Computed values

KNaO in P6̄2m, no. 189 was studied in DFT (PBE), where its theoretical smallest direct gap equals 1.73 eV.
Within HSE06 hybrid DFT, Ba2CdO3 in Cmcm is found to have a theoretical smallest direct gap of 3.74 eV.
Li₅Nd₄LuSe₂S₈ in P1̄, no. 2 was studied in HSE06 hybrid DFT (remark: 4f levels left out), where its theoretical smallest direct gap equals 2.95 eV and its bandgap calculated with spin–orbit coupling (SOC) equals 2.49 eV.
KMo₂F₇ in Fm3̄m, no. 225 was studied in HSE06 hybrid DFT, where its theoretical smallest direct gap equals 3.15 eV and its density equals 4.40 g/cm^3.
CsAuTe in Cmcm, no. 63 was studied in HSEsol, where its theoretical smallest direct gap equals 2.50 eV, its density equals 6.07 g/cm^3 and its decomposition energy (negative if stable) equals 27 meV per atom.
Within HSE06 hybrid DFT, La₂ScGaO₆ in P2₁/c, no. 14 is found to have a theoretical smallest direct gap of 6.15 eV.
Eu₂H₃I in P3̄m1, no. 164 was studied in r2SCAN+rVV10, where its theoretical smallest direct gap equals 0.49 eV.
Within DFT (PBEsol), Ba2TaIrSe6 in Pnnm is found to have a theoretical smallest direct gap of 0.22 eV.
K₂CoPdCl₆ in P2₁/c, no. 14 was studied in r2SCAN+U+rVV10, where its theoretical smallest direct gap equals 1.04 eV.
Within HSE06 hybrid DFT, BaTbAgS3 in C2/m (remark: 4f levels left out) is found to have a theoretical smallest direct gap of 1.82 eV.
BaP2N4 in P6322 was studied in HSE06 hybrid DFT, where its theoretical smallest direct gap equals 4.39 eV.
Within HSE06 hybrid DFT, KNa₂VO₄ in Cmcm, no. 63 is found to have a theoretical smallest direct gap of 5.60 eV.
CsScF₄ in P4/mmm, no. 123 was studied in r2SCAN meta-GGA, where its theoretical smallest direct gap equals 6.64 eV.
Hg₂CdSe₂Cl₂ in Ibam, no. 72 (spin polarisation off) was studied in DFT (PBE), where its theoretical smallest direct gap equals 1.32 eV.
Within r2SCAN meta-GGA, Ge₅As₄ in C2/m, no. 12 is found to have a theoretical smallest direct gap of 1.50 eV.
Experimentally, Ba2SiS4 (orthorhombic, Pnma) has a density of 3.88 g/cm³ (direct density measurement). Within r2SCANh, barium thiosilicate in Pnma, no. 62 is found to have a theoretical smallest direct gap of 3.81 eV, a density of 3.20 g/cm^3 and a decomposition energy (negative if stable) of 90 meV per atom.